DFT results

1. ordered Ga0.2Al0.8Sb (#44): r2SCAN+rVV10 percent change of axes for 1 percent of volume (a) 0.34, percent change of axes for 1 percent of volume (b) 0.34, percent change of axes for 1 percent of volume (c) 0.32
2. ErBi2O4Br (P4/mmm): r2SCAN meta-GGA percent change of axes for 1 percent of volume (a) 0.17, percent change of axes for 1 percent of volume (c) 0.66
3. La3MnInS7 (#173): r2SCAN meta-GGA percent change of axes for 1 percent of volume (a) 0.24, percent change of axes for 1 percent of volume (c) 0.52
4. Y2GeO5 (#15): r2SCAN meta-GGA percent change of axes for 1 percent of volume (a) 0.08, percent change of axes for 1 percent of volume (b) 0.43, percent change of axes for 1 percent of volume (c) 0.44